Computed values

Task: estimate the r²SCAN result for a Zn atom (bonded to 5 O; 3.69 Å from the defect) at interstitial H (charge -1; as H on metal; nearest metals In at 1.9 Å, Ga at 2.0 Å, Zn at 2.6 Å, Ga at 3.1 Å and Zn at 3.4 Å) in amorphous-phase InGaZnO4 (remark: such values missed their lab check; a learned potential made the glass; usually not the lowest form at this charge; the sign means little, as η is near 1).
Answer: ⁶⁷Zn quadrupole coupling constant (C_Q) 18.2 MHz and quadrupolar asymmetry parameter ηQ 0.92

Q: What does ωB97M-V//ωB97X-D3(BJ) give for gaseous CoH2Cl (name: chlorodihydridocobalt) (remark: not checked against measurements; unsure, as CCSD(T) disagrees; a ground state's spin is unsure; a species has a lower, rearranged form)?
A: The adiabatic electron affinity is 3.43 eV.

Q: What does r²SCAN-D4//ωB97X-D3(BJ) give for the gas-phase EI fragmentation pathway Zr(OH)2 + e⁻ → [Zr(OH)]⁺ + OH + 2e⁻ (remark: not checked against measurements; a ground state's spin is unsure)?
A: The 0 K thermochemical limit for the reaction is 11.53 eV.

Q: What does rev-vdW-DF2 give for interstitial boron just below the aluminum (111) surface (2.0 B atoms/nm², most stable site up to 2.15 Å deep) (remark: this method missed its lab check on pure metals)?
A: The reaction energy ΔE for BH3(g) → absorbed B + 3/2 H2(g) (ΔE < 0 exothermic) is -0.01 eV.